DFT results

the gas-phase dissociative electron attachment e⁻ + C2HF → C2F + H⁻, parent molecule: fluoroacetylene / ωB97M-V//ωB97X-D3(BJ) (remark: not checked against measurements) / reaction threshold energy from thermochemistry at 0 K: 4.89 eV
gas-phase dissociative electron attachment e⁻ + SiCl2(NMe2)2 → SiCl(NMe2)2 + Cl⁻ / B2GP-PLYP-D3(BJ)//ωB97X-D3(BJ) (remark: not checked against measurements) / reaction threshold energy from thermochemistry at 0 K: 1.36 eV
F⁻ production by DEA to gas-phase NbF₅(C₂H₄) with NbF₄(C₂H₄) as the neutral fragment / ωB97M-V//ωB97X-D3(BJ) (remark: not checked against measurements) / reaction threshold energy from thermochemistry at 0 K: 1.77 eV
gas-phase dipolar dissociation e⁻ + Al(NH₂) → Al⁺ + NH₂⁻ + e⁻ / r2SCAN-D4//ωB97X-D3(BJ) (remark: not checked against measurements) / reaction threshold energy from thermochemistry at 0 K: 9.80 eV
electron-induced dipolar dissociation of gaseous Fe(NO)₂ into Fe(NO)⁺ and NO⁻ / B2GP-PLYP-D3(BJ)//ωB97X-D3(BJ) (remark: not checked against measurements) / reaction threshold energy from thermochemistry at 0 K: 9.36 eV
gas-phase electron-impact dissociative ionization ReO(OH) + e⁻ → O⁺ + Re(OH) + 2e⁻ / B2GP-PLYP-D3(BJ)//ωB97X-D3(BJ) (remark: not checked against measurements) / reaction threshold energy from thermochemistry at 0 K: 20.52 eV
electron-impact ion-pair formation from gas-phase TiCl₂(OH)₂ giving TiCl(OH)₂⁺ and Cl⁻ / r2SCAN-D4//ωB97X-D3(BJ) (remark: not checked against measurements) / reaction threshold energy from thermochemistry at 0 K: 8.47 eV
H⁻ production by DEA to gas-phase SiH₃ with SiH₂ as the neutral fragment / ωB97M-V//ωB97X-D3(BJ) (remark: not checked against measurements) / reaction threshold energy from thermochemistry at 0 K: 2.05 eV
gas-phase dissociative electron attachment e⁻ + GeCl3(OSiMe3) → GeCl2(OSiMe3)⁻ + Cl / B2GP-PLYP-D3(BJ)//ωB97X-D3(BJ) (remark: not checked against measurements) / reaction threshold energy from thermochemistry at 0 K: 0.32 eV
gas-phase dissociative ionization e⁻ + MoCl(PMe3) → MoCl + PMe3⁺ + 2 e⁻ / CCSD(T)//ωB97X-D3(BJ) (remark: not checked against measurements) / reaction threshold energy from thermochemistry at 0 K: 9.57 eV
F⁻ production by DEA to gas-phase C₂F₅Cl with CF₂ClCF₂ as the neutral fragment, parent molecule: chloropentafluoroethane / CCSD(T)//ωB97X-D3(BJ) (remark: not checked against measurements) / reaction threshold energy from thermochemistry at 0 K: 1.98 eV
the gas-phase dissociative ionization e⁻ + Ru(EtCp)Me(CO) → Ru(EtCp)(CO) + CH3⁺ + 2 e⁻ / PBE0-D3(BJ)//ωB97X-D3(BJ) (remark: not checked against measurements) / reaction threshold energy from thermochemistry at 0 K: 12.46 eV
gas-phase DEA channel GeF₂(NH₂) + e⁻ → GeF₂ + NH₂⁻ / CCSD(T)//ωB97X-D3(BJ) (remark: not checked against measurements) / reaction threshold energy from thermochemistry at 0 K: 0.63 eV
gas-phase reaction e + Si(NH₃) → NH₃⁺ + Si + 2e / B2GP-PLYP-D3(BJ)//ωB97X-D3(BJ) (remark: not checked against measurements) / reaction threshold energy from thermochemistry at 0 K: 10.96 eV
the gas-phase ion-pair formation e⁻ + HfF2(NMe2)2 → HfF(NMe2)2⁺ + F⁻ + e⁻ / r2SCAN-D4//ωB97X-D3(BJ) (remark: not checked against measurements) / reaction threshold energy from thermochemistry at 0 K: 9.64 eV
the gas-phase dissociative ionization e⁻ + Pt(O2CH)2 → Pt(O2CH)⁺ + O2CH + 2 e⁻ / B2GP-PLYP-D3(BJ)//ωB97X-D3(BJ) (remark: not checked against measurements) / reaction threshold energy from thermochemistry at 0 K: 13.38 eV
gas-phase dissociative ionization e⁻ + MoCpMe(CO) → MoCp(CO)⁺ + CH3 + 2 e⁻ / ωB97M-V//ωB97X-D3(BJ) (remark: not checked against measurements; a ground state's spin is unsure) / reaction threshold energy from thermochemistry at 0 K: 8.82 eV
the gas-phase ion-pair formation e⁻ + WCl3Br → WCl2Br⁺ + Cl⁻ + e⁻ / B2GP-PLYP-D3(BJ)//ωB97X-D3(BJ) (remark: not checked against measurements; a ground state's spin is unsure) / reaction threshold energy from thermochemistry at 0 K: 8.45 eV
Cl⁻ production by DEA to gas-phase Si(SiH₃)Cl₃ with Si(SiH₃)Cl₂ as the neutral fragment / CCSD(T)//ωB97X-D3(BJ) (remark: not checked against measurements) / reaction threshold energy from thermochemistry at 0 K: 1.08 eV
electron-impact ion-pair formation from gas-phase AlBr₃(CO) giving AlBr₂(CO)⁺ and Br⁻ / B2GP-PLYP-D3(BJ)//ωB97X-D3(BJ) (remark: not checked against measurements) / reaction threshold energy from thermochemistry at 0 K: 7.91 eV
H⁻ production by DEA to gas-phase IrH₂F₂ with IrHF₂ as the neutral fragment / CCSD(T)//ωB97X-D3(BJ) (remark: not checked against measurements) / reaction threshold energy from thermochemistry at 0 K: 1.83 eV
the gas-phase dissociative electron attachment e⁻ + InH2(NiPr2) → InH2⁻ + NiPr2 / ωB97M-V//ωB97X-D3(BJ) (remark: not checked against measurements) / reaction threshold energy from thermochemistry at 0 K: 1.32 eV
the gas-phase dissociative electron attachment e⁻ + SiHClI2 → SiHClI⁻ + I / PBE0-D3(BJ)//ωB97X-D3(BJ) (remark: not checked against measurements) / reaction threshold energy from thermochemistry at 0 K: 0.55 eV
NCO⁺ + Sc(NCO)₂ + 2e⁻ fragmentation channel of gas-phase Sc(NCO)₃ under electron impact / B2GP-PLYP-D3(BJ)//ωB97X-D3(BJ) (remark: not checked against measurements) / reaction threshold energy from thermochemistry at 0 K: 17.13 eV